monoclinic La(CN2)I (P2_1/m); r2SCAN+rVV10; shear modulus G: 13 GPa; E: 34 GPa
orthorhombic Ag2CdSnSe4 (Pmn2_1), spin polarization neglected; r2SCAN+rVV10; crystal density: 5.76 g/cm3; E_coh: 3.13 eV atom⁻¹; vs measured: Ag2CdSnSe4 (orthorhombic, Cmc21): density 5.821 g/cm³ (X-ray density)
tetragonal CsCu2I3 (I-4); r2SCAN+rVV10; magnetization M: 0.00 Bohr magnetons per atom
triclinic CaUMoO6 (P-1); r2SCAN+U; largest local moment: 0.92 μB; magnetic polarization J: 0.20 T; magnetic energy difference ΔE = E_other − EFM (lowest-energy other order): 2 meV per magnetic atom